Computed values

compound  space group  case  functional  remark  surface energy γ [J m-2]
cubic Ba$_{4}$GdCu$_{3}$O$_{9}$  Pm$\bar{3}$n  (110) surface  r²SCAN  -  1.19
tetragonal MnNi$_{4}$  I4/m  (121) surface  r²SCAN  -  2.01
magnesite (MgCO3)  R-3c  (10-14) surface  r2SCAN+rVV10  -  0.78
rock salt potassium hydride  -  (210) surface  r²SCAN  -  0.27
hexagonal Mg$_{2}$In  P$\bar{6}$2m  (20$\bar{2}$1) surface  r²SCAN  -  0.67
chalcopyrite BeSnAs$_{2}$  -  (112) surface  r²SCAN  may be polar  0.88
tetragonal LiAu$_{4}$F$_{5}$  I4  (100) surface  r2SCAN+rVV10  perhaps lowered by a distortion  0.46
monoclinic MnFeGe$_{2}$  P2$_{1}$  (10$\bar{2}$) surface  r²SCAN  -  0.96
orthorhombic Hf$_{2}$Zn$_{3}$  Cmcm  (010) surface  r²SCAN  -  1.79
Mn2Fe3Cr(PO4)6  P1  (1-21) surface  r²SCAN  -  0.51
hexagonal Co$_{6}$Si$_{2}$B  P$\bar{6}$2m  (11$\bar{2}$1) surface  r²SCAN  -  2.25
monoclinic SnSbSe  C2/m  (100) surface  r2SCAN+rVV10  -  0.20
tetragonal In$_{2}$GeTe  I$\bar{4}$2d  (102) surface  r²SCAN  -  0.49
monoclinic Fe$_{3}$Co$_{7}$  C2/m  (31$\bar{2}$) surface  r²SCAN  -  2.52
orthorhombic MnFeB$_{3}$  Cmcm  (111) surface  r²SCAN  -  1.93
monoclinic Li$_{4}$FeSbO$_{6}$  C2  (131) surface  r2SCAN+U  -  0.95
LiPtAl2  Fm-3m  (331) surface  GGA-PBEsol  -  1.37
orthorhombic calcium silicon nitride  Cmce  (010) surface  r²SCAN  -  0.78
Zr5Ir3  P63/mcm  (10-12) surface  r²SCAN  -  1.70
cubic AcPt$_{4}$Hg  F$\bar{4}$3m  (331) surface  r²SCAN  -  1.38
rhombohedral CaPb$_{2}$Sb$_{2}$  R$\bar{3}$m  (0001) surface  r²SCAN  -  0.13
orthorhombic tetraarsenic trisulfide  Pnma  (201) surface  r2SCAN+rVV10  -  0.17
double perovskite Sr$_{2}$NdRuO$_{6}$  -  (11$\bar{3}$) surface  r²SCAN  -  1.11
tetragonal LiGeBO$_{4}$  I$\bar{4}$  (211) surface  r²SCAN  may be polar  1.51